The (001) surface of Sr2Au (space group Pnnm) (4.5 Å film) was studied in HSE06, where its theoretical bandgap equals 0.00 eV.
Within N12, Va_Fe^0 (site 2 of 4) in MgTa3Fe8 (space group Cm) (pure-element reservoirs, 36-atom supercell) (remark: doubtful: it includes the strain energy of another functional's geometry) is found to have an E_f of 2.59 eV.
RhAl3(0001) (space group P6_3/mmc) (11.6 Å slab) was studied in HSE06, where its theoretical bandgap equals 0.00 eV.
Within AM05, Pb_Ga in LaGa3 (space group P6_3/mmc) (1-in-18 replacement) (remark: doubtful: it includes the strain energy of another functional's geometry) is found to have a substitution energy E_sub of 0.83 eV.
S_Se (5-fold site) in KZrSe2F (space group P2_1/m) (1-in-16 replacement) was studied in PBEsol, where its substitution energy E_sub equals -0.37 eV.
Hf8B3C5 (space group I4/mmm) was studied in r2SCAN, where its density of states within about 0.4 eV of the Fermi energy equals 0.312 states/eV per atom.
Ni4Zn3Ge(100) (space group I4/mmm) (3.8 Å slab) was studied in r2SCAN, where its theoretical bandgap equals 0.00 eV.
Within HSE06, Cd_In in B1 InN (1-in-16 replacement) is found to have a theoretical max. energy gap near EF of 0.767 eV and a theoretical electronic gap between occupied and empty levels of 0.000 eV. Measurements on undoped InN (P63mc) find a band gap of 0.7 eV (300 K, direct).
Within HSEsol, CuTa2O6(100) (space group Imm2) (11.3 Å slab) is found to have an electron affinity (EA) of 5.19 eV.
Within PBEsol, Va_Si^0 in YPd5Si (space group P4/mmm) (pure-element reservoirs, 28-atom supercell) is found to have an E_f of 4.43 eV.
Within r2SCAN, the (100) surface of TbIr2B2 (space group Fddd) (4.4 Å film) is found to have a vacuum work function of 4.30 eV.
φ-AgIn2(100) (space group I4/mcm) (10.2 Å slab) was studied in HSE06, where its theoretical bandgap equals 0.00 eV. When bulk AgIn2 (C16, I4/mcm) is measured, the band gap is 0 eV (a metal, no gap).
Ag7Cu3(101) (space group P4/mmm) (8.4 Å slab) was studied in SOGGA, where its vacuum work function equals 4.30 eV.
BiSb6As (space group R3m) was studied in SCAN (remark: doubtful), where its energy of mixing ΔE_mix (reference states: BiSb3 and Sb3As, both in space group R-3m) equals 6.177 meV per atom.
Within r2SCAN, WSe3O12 (space group C2) is found to have an effective mass of electrons of 0.26 m_0.
Within HISS, La2SnO5(010) (space group Pbam) (9.7 Å slab) is found to have a theoretical Eg (direct) of 4.462 eV.
Ag_Bi in Ti6ZnBi (space group P-6m2) (1-in-6 replacement) was studied in r2SCAN, where its substitution energy E_sub equals 0.93 eV.
Within BEEF-vdW, the (100) surface of MoCr4 (space group I4/m) (9.7 Å film) is found to have a theoretical bandgap of 0.00 eV.
Within BEEF-vdW, O_i^0 in InGaNAs (space group Cm) (pure-element reservoirs, 32-atom supercell) (remark: doubtful: it includes the strain energy of another functional's geometry) is found to have an E_f of -1.35 eV.
Within PBEsol, Ru6Ta5MoNi4 (space group Fmm2) is found to have a density of states within about 0.4 eV of the Fermi energy of 1.010 states/eV per atom and an energy of mixing ΔE_mix (reference states: Ru3Mo3Ni2 and Ru3Ta3Ni2, both in space group P4mm) of -20.20 meV per atom.
Within HSE06, Fe2Al(110) (space group I4_1/amd) (6.3 Å slab) is found to have a density of states within about 0.2 eV of the Fermi energy of 0.343 states/eV per atom, a degree of spin polarisation around EF of 3.46 % and a maximum spin magnetic moment on a single atom of 3.160 Bohr magnetons.
LiH4AsCO3 (space group P21/c) was studied in HSE06+D3, where its average volume per atom equals 10.4 Å^3/atom.
ordered Hf0.5Zr0.5TaNb (space group Cm) was studied in r2SCAN, where its average distance from Zr to its 14 nearest neighbors equals 3.126 Å.
Within PET-MAD-S 1.6 (machine-learned potential), Ta5Mo3(010) (space group C2/m) (8.0 Å slab) is found to have a γ_surf of 3.27 J/m2.